Formula & Space group & Case & Theory & Result & experiment \\
\hline
As4S3 & P21/m & carriers: holes & PBEsol, with the gap widened to HSE06's & electronic permittivity with the gap widened to HSE06's 5.4; static permittivity with the gap widened to HSE06's 6.0 & - \\
thallium cadmium oxide (TlCd4O5) & I4/m, tetragonal & - & DFT-PBEsol & volume 13.5 Å³/atom & - \\
LuSbS3 & Pnma, orthorhombic & - & r2SCAN+rVV10 & shear modulus 22 GPa; Young's modulus 56 GPa & - \\
LiAlS2 & I-42d & - & DFT-r2SCAN & shear modulus 25 GPa; Young's modulus 63 GPa & - \\
Sc-Cu-In compound Sc2Cu2In & P4/mbm, tetragonal & (2 1 1) facet & DFT-r2SCAN & surface energy 1.44 J/m2 & - \\
La-Ag-In compound LaAg8In4 & I4/mcm, tetragonal & - & DFT-r2SCAN & shear modulus 13 GPa; Young's modulus 36 GPa & - \\
potassium bismuth titanium oxide (KBiTi2O6) & P4mm, tetragonal & - & DFT-HSE06 & theoretical band gap 3.76 eV & K0.5Bi0.5TiO3 (alloy, P4mm): optical gap = 3.01 eV (ceramic, direct-gap Tauc plot, UV-visible Tauc plot) \\
lithium nickel oxide (LiNi3O4) & Pm-3m, cubic & - & r2SCAN+U & formation energy -1.31 eV/atom & - \\
cerium copper sulfide (CeCuS2) & P2_1/c, monoclinic & - & DFT-HSE06 & theoretical least direct gap 2.09 eV & - \\
lutetium scandium gallium oxide (Lu2ScGaO6) & P2_1/c, monoclinic & - & DFT-HSE06 & theoretical least direct gap 6.50 eV & - \\
wurtzite cadmium(II) selenide & P6_3mc, hexagonal & - & HSEsol & magnetic moment 0.00 μB/atom & - \\
Sr6PbFe4O10Br4Cl2 & Pmm2, orthorhombic & - & r2SCAN+U & shear modulus 22 GPa; Young's modulus 57 GPa & - \\
radium barium nickel oxide (Ra2BaNiO4) & P4/nmm, tetragonal & - & r2SCAN+U & bulk modulus 79 GPa & - \\
NiWN2 & P63/mmc & - & DFT-r2SCAN & density 11.79 g/cm³; energy above competing phases 30 meV/atom; cohesive energy 5.87 eV/atom; states at Fermi level 0.11 per eV per atom & - \\
LiNi4Be3 & Im-3m & (110) surface, no spin & DFT-r2SCAN & surface energy 2.24 J/m2 & - \\
strontium manganese gallium arsenide (SrMn2GaAs3) & R3m, rhombohedral & - & DFT-r2SCAN & density 4.96 g/cm³; energy above competing phases 133 meV/atom; cohesive energy 3.47 eV/atom; states at Fermi level 0.08 per eV per atom & - \\
MnV5O12 & P1 & - & r2SCAN+U & formation energy -2.37 eV/atom & - \\
BeCN2 & I-4m2, tetragonal & - & r2SCANh & magnetic moment 0.00 μB/atom & - \\
cesium zinc selenide (Cs2Zn3Se4) & Ibam, orthorhombic & - & DFT-r2SCAN & shear modulus 16 GPa; Young's modulus 40 GPa & - \\
MgHg4Se5 & I-4m2 & - & Meep, on r2SCAN+rVV10 & wire-grid extinction ratio at 365 nm 13.6 dB; wire-grid transmittance at 365 nm 71 % & - \\
TlBiTiSnO6 & R3m, rhombohedral & - & DFT-r2SCAN & magnetic moment 0.00 μB/atom & - \\
LiMgPtAuSb2 & Pmm2 & - & r2SCAN+rVV10 & magnetic moment 0.00 μB/atom & - \\
palladium telluride (Pd3Te4) & Fd-3m, cubic & - & DFT-r2SCAN & logarithmic mean energy of the phonons that couple 10.4 meV; London penetration depth without defects in r2SCAN 65 nm; coherence length without defects in r2SCAN 1143 nm; product of λ and the phonons' mean square energy in r2SCAN 80 meV² & - \\
ZnSe & P42/mnm & - & r2SCAN+rVV10 & density 5.08 g/cm³; energy above competing phases 61 meV/atom; cohesive energy 2.96 eV/atom & ZnSe (F-43m): cohesive energy = 2.58 eV per atom (bulk 3D crystal); ZnSe (phase not stated): density = 5.28 g/cm³ (4 K) \\